DFT results

According to DD-RSH-CAM, the Au interstitial (Au_i) in m-hafnium oxide (remark: this charge state isn't settled) has a closest gold–hafnium distance, charge state -5 of 2.50 Å.

At the HSE06 level, Ga on In's site in InAl3P4 (space group P-43m) (an ordered alloy, with the pure elements as reservoirs) (remark: not checked against measurements) shows a defect formation energy E^f for a mid-gap Fermi level of -0.42 eV, a ground-state defect charge for EF − EV = Eg/2 of 0.00 e and a defect formation energy of the 0 charge state for EF at the valence band edge of -0.42 eV.